{"formula": "Nb12CrAl5C6", "sg": "P-62m, #189", "xc": "r²SCAN", "volume [Å^3/atom]": 15}
{"formula": "Mg2ScNbO6", "sg": "R3, #146", "xc": "G0W0 from r2SCAN", "offset of the lowest direct bandgap above the fundamental bandgap in one-shot GW before excitonic corrections [eV]": 0.13}
{"formula": "BaMgP2", "sg": "Pnma, #62", "xc": "r2SCAN+rVV10", "volume [Å^3/atom]": 26}
{"formula": "PrGaAl (11-22)", "sg": "P-6m2, #187", "xc": "r²SCAN", "electron work function [eV]": 3.8}
{"formula": "Ti5VCrBi", "sg": "Pmm2", "xc": "r²SCAN", "formation energy [eV/atom]": 0.0}
{"formula": "Al2Si2O7", "sg": "C2/m, #12", "xc": "DD-r2SCANH", "calculated band gap E_g [eV]": 9.4}
{"formula": "Zr2IrPd5", "sg": "P4/mmm", "case": "(111) surface", "xc": "r²SCAN", "electron work function [eV]": 4.4}
{"formula": "SnSi", "sg": "F-43m, #216", "case": "no spin", "xc": "r2SCAN+rVV10", "volume [Å^3/atom]": 27}
{"formula": "Ca3O2", "sg": "P4/nmm", "xc": "r²SCAN", "formation energy [eV/atom]": -2.5}
{"formula": "MnFeO3", "sg": "Cc, #9", "experimental value": "MnFeO3 (bixbyite, Ia-3): density = 5.032 g/cm³ (X-ray)", "xc": "r2SCANh", "calculated direct band gap [eV]": 2.07, "calculated density [g/cm^3]": 5.26, "energy relative to competing phases [meV per atom]": 25}
{"formula": "CaBe(CO3)2", "sg": "C2, #5", "xc": "G0W0 with the Bethe-Salpeter equation (from r2SCAN)", "lowest direct exciton energy (G0W0+BSE) [eV]": 7.01, "calculated exciton binding energy included in the optical gap [eV]": 2.13}
{"formula": "Ti2Ni4P3", "sg": "Pm, #6", "xc": "r2SCAN+rVV10", "calculated density [g/cm^3]": 6.57, "energy relative to competing phases [meV per atom]": 6, "cohesive energy [eV/atom]": 5.40, "density of states at the Fermi level [per eV per atom]": 0.61}